First-principles data

Within DFT (r2SCAN), PaKO3 in #221 is found to have a total magnetic moment per atom of 0.00 Bohr magnetons per atom.
Within r2SCAN+rVV10, CaNiSiH in Pnma is found to have a total magnetic moment per atom of 0.00 Bohr magnetons per atom.
RbOH in #62 was studied in PBE0, where its total magnetic moment per atom equals 0.00 Bohr magnetons per atom.
La2As in #139 was studied in DFT (PBE), where its total magnetic moment per atom equals 0.00 Bohr magnetons per atom.